DFT results

a-InGaZnO₄ at a low density of 5.24 g/cm³, In atom (bonded to 5 O; 3.41 Å from the defect) at interstitial H (charge -1; as H on metal; nearest metals Ga at 1.6 Å, In at 2.7 Å, Ga at 2.7 Å, Ga at 2.9 Å and Zn at 2.9 Å) / LAK on r2SCAN geometries (remark: such values missed their lab check, which had only other elements; a learned potential made the glass; usually not the lowest form at this charge) / ¹¹⁵In quadrupolar coupling constant C_Q 239 MHz